Ga3InPAs3 on GaAs at +0% strain, anion first
functional: HSE06 with PBE spin-orbit shift and PBE potential alignment
remark: positive if it keeps its carrier in the second material
ΔE_c: -0.123 eV